Calculated properties

Formula & System & Functional & Remark & Harmonic wavenumber (intensity-weighted mean) [cm-1] \\
\hline
α-cristobalite SiO2(101) with 4.9 single silanols per nm² & band of the bend of CH bonded to two C and Hf (the 2nd highest in wavenumber of 6 such; 2 modes per cell) at the reacting site after the step O-H* + HfCp2Me2 → O-Hf(C5H5)2Me* + CH4, 1.6 nm² cell & rev-vdW-DF2 & such values missed their lab check in r2SCAN+rVV10; the product may have lower forms & 1242 \\